First-principles data

According to LDA (VWN), the Ni-Cu compound Ni7Cu2 [P-31m] has a theoretical band gap of 0.00 eV.